Simulation summary

According to r²SCAN+D3(BJ), Hf2PtSSe3Te2 (Cm, monoclinic) has a unit cell dimension a of 19.01 Å, a b of 3.796 Å, a c lattice constant of 6.305 Å, a mass per unit volume of 7.862 g cm⁻³, a mean nearest-neighbour distance of 2.579 Å and an angle between the a and c axes of the conventional cell of 91.92 degrees.
At the PBEsol level, ScAgF4 (P4/mmm) shows a static dielectric constant ε_0 of 14.9.
According to MS0, magnesium bismuth hafnium oxide (MgBi2HfO6) (R3, rhombohedral) (+1.5% shear strain between [11-20] and [0001]) has a calculated electronic band gap of 3.33 eV.
At the WC level, intermetallic BaAgAl (P4/nmm, tetragonal) shows an enthalpy of formation of -0.26 eV per atom.
At the r²SCAN+D3(BJ) level, Li3Se2TaTe2 (Cmm2, orthorhombic) (+1.5% uniaxial strain along [010]) (remark: without LO-TO splitting) shows a highest Γ-point phonon frequency of 406 1/cm.
According to HSE06, BaMg2As2O8 (R-3) (at 6 GPa) has a calculated minimum direct energy gap of 5.766 eV.
At the EAM (force field) level, intermetallic Ti3Mo3PtAl (R3, rhombohedral) shows a lowest zone-center optical phonon frequency (negative if imaginary) of 96.28 1/cm.
According to vdW-DF-cx, AgBrI3Na3 (Pm-3m, cubic) has a volume per atom of 30.5 Å3/atom.
At the r²SCAN+D3(BJ) level, ordered In0.5Ga0.5P (Cmmm, orthorhombic) (at 1.5 GPa) shows a volume per atom of 23.4 Å3/atom.
At the r²SCAN level, platinum lead bismuth oxide (PtPbBiO6) (P312, trigonal) (+1.2% biaxial strain in the (0001) plane) (remark: without LO-TO splitting) shows a highest Γ-point phonon frequency of 558 1/cm.
At the HSE06 level, GePt2SnZr2 (R3m, rhombohedral) shows a calculated minimum direct energy gap of 1.888 eV.
According to r²SCAN, Bi4SeS3Te2 (Pm) has an electron band mass of 0.18 m_0.